Al-site Co at the commensurate RuAl(110)/TaN(0001) heterointerface, with TaN in the WC structure type and Ta-terminated, substituting on the most compressed Al site, one solute atom per 1.51 nm², matched at 6:10 surface cells, rotated by 24.7°, TaN strained by 1.6% and -0.5% by DFT (r2SCAN) (remark: not checked against measurements; an idealized interface, with no sites tried inside the TaN) → segregation energy from a substitutional site in bulk RuAl (negative if bound) 0.03 eV
Cu substituting for Ru at the Σ5 (210)[001] symmetric tilt grain boundary in CsCl-type RuAl, substituting on the most compressed Ru site, one solute atom per 1.19 nm² by DFT (r2SCAN) (remark: not checked against measurements) → segregation energy from a substitutional site in bulk RuAl (negative if bound) 0.33 eV